crystal & symmetry & case & theory & remark & result \\
\hline
InGaZnO$_{4}$ & P2/m & technetium substitutional on gallium, with its cations ordered, net spin 3 μB at charge +1 and 4 μB at charge 0 & DD-r2SCAN & such values missed their lab check & Franck-Condon photoionization energy for electron release from charge 0 2.43 eV; vertical transition energy for radiative hole capture, initial charge state 0 1.66 eV \\
α-alumina & #167 & C$_\text{Al}$-N$_\text{O}$ pair, charge -2, atom: C with 1 N at 1.22 Å, part of the defect & PBEsol ΔSCF on r2SCAN geometries & such values missed their lab check; less sure, as charge may have moved towards the hole & C 1s core-level binding energy shift relative to substitutional C on the Al site in charge state +1 -6.72 eV \\
O/Ir(111) (single adatom) & - & - & PBEsol & the same calculation in r2SCAN+rVV10 missed its lab check on barriers & E$_a$ for hopping along the fast-diffusion direction 0.541 eV \\
Si & Fd-3m & intrinsic stacking fault on (111), under 2% compressive biaxial strain in the plane & r2SCAN & not checked against measurements & fault energy per unit area 29.0 mJ/m² \\
amorphous SiO$_2$ (OH/Si = 1/6, modeled as Si$_{36}$O$_{75}$H$_6$) & - & reaction Si-OH + H2O → Si-OH + H2O of one molecule with one Si-OH bond, for one reaction site picked to give a low-energy transition state, where O joining 1 H and 1 Si at 114° is displaced from Si bonded to 4 O, breaking a 1.62 Å bond & transition-state theory on r2SCAN+rVV10 & not checked against measurements; the glass is a bond-switching model; the highest of 2 saddles; no tunnelling or back reaction & decadic logarithm of the kinetic prefactor in s⁻¹ with the zero-point vibrational term at 900 °C 12.4 \\
Si$_{0.5}$Ge$_{0.5}$(100)(2×1) with two H per dimer (one on each atom) & - & etch step (*Ge)(*GeH)(*Si)Si(OH) + H2O(g) → (*Ge)(*GeH)Si(OH)2 + *SiH (H2O breaking the Si-Si back bond), reactant geometry at Si: r(Si–O) = 1.66, r(Si–Si) = 2.36, r(Si–Ge) = 2.40 and 2.47 Å, scissile bond 2.36 Å, A$_{cell}$ = 1.22 nm² & transition-state theory on HSE06-D3(BJ)//r2SCAN+rVV10 with a ωB97M-V cluster correction & r2SCAN+rVV10 missed its lab check on barriers; one random arrangement of the alloy & log base 10 of the number of barrier crossings per second per open site from the gas at 25 °C and 1 Torr -17.6; log base 10 of the number of barrier crossings per second per open site from the gas at 250 °C and 1 Torr -9.2; log base 10 of the number of barrier crossings per second per open site from the gas at 600 °C and 1 Torr -4.6; log base 10 of the per-second reaction rate constant of the adsorbed species at 25 °C -14.8; log base 10 of the per-second reaction rate constant of the adsorbed species at 250 °C -3.5; log base 10 of the per-second reaction rate constant of the adsorbed species at 600 °C 2.5 \\
nitrided SiO$_2$ on the 4H-SiC{0001} faces & - & Si atom (bonded to 1 H at 1.75 Å and 3 C at 1.82 to 1.86 Å; bonded to the added H; 6.0 Å into the 4H-SiC from the interface at the Si face (0001) of 4H-SiC) at interstitial H (charge +1; 4.5 Å into the 4H-SiC from the interface at the Si face (0001) of 4H-SiC) in a stack & PBEsol ΔSCF on HSE06 geometries & atoms' shifts narrowly missed their lab check; one small model of the interface; the frozen core made Si's shifts 12% too large in test molecules & E$_B$(Si 2p, with defect) − E$_B$(Si 2p, same atom without defect) 0.99 eV; initial-state part of the defect-induced Si 2p BE shift (same atom, with vs. without the defect) 1.08 eV; contribution of final-state screening to the silicon 2p XPS shift compared with the same atom without the defect -0.09 eV \\
CH$_3$CHCH* → CH$_3$CCH* + H* on Al/Sc-terminated Al$_3$Sc(111) & - & - & harmonic transition-state theory on optB88-vdW//rev-vdW-DF2 & the same calculation in rev-vdW-DF2 missed its lab check on barriers & log10 k$_f$(200 °C) in s⁻¹ 8.4; log10 k$_f$(300 °C) in s⁻¹ 9.0; log10 k$_f$(400 °C) in s⁻¹ 9.5; log10 of the reverse rate coefficient in s⁻¹ per surface site at 300 °C, for unit coverages of the reacting species 5.8 \\
gas-phase dissociation TiCpH → TiCp + H & - & - & r2SCAN-D4//ωB97X-D3(BJ) & not checked against measurements; a ground state's spin is unsure & bond dissociation energy D_0 3.08 eV \\
amorphous HfO$_2$ with 6.7 OH/nm² & - & reaction [I]* + HfCl4 → Cl* + [I]HfCl3* at a full inhibitor layer of iodoethane (bound by EtI → C2H5* + I*; 1.7 per nm²), less one molecule per cell,, 1.19 nm² surface unit cell & r2SCAN+rVV10 & one patch of a glass that a learned potential made & shorter of the two Hf-I distances involved in the reaction at the transition state 2.83 Å; larger reactive Hf-I separation at the transition state 3.53 Å; shorter of the two Cl-Hf distances involved in the reaction at the transition state 2.47 Å; larger reactive Cl-Hf separation at the transition state 3.34 Å \\
(110) face of bare molybdenum & - & ordered monolayer of the thiol C12H23F3S (R-SH → RS* + ½ H2, R = 12,12,12-trifluorododecyl), 4.77 × 10¹⁴ molecules/cm², 1 per cell & r2SCAN+rVV10 on rev-vdW-DF2 geometries & not checked against measurements & reaction energy per molecule relative to the uncoated surface and gas-phase molecules (negative = favorable) -3.67 eV; work function Φ of the uncoated substrate 4.76 eV \\
Zn_Ge in free-standing puckered monolayer GeSe & - & - & rev-vdW-DF2 & an unsure charge correction; its spin or shape changed in this method; such values missed their lab check & E(+2/0) - E$_{VBM}$ -0.89 eV; E$_{CBM}$ - E(+2/0) 2.08 eV; vacuum-aligned ε(+2/0) -5.61 eV \\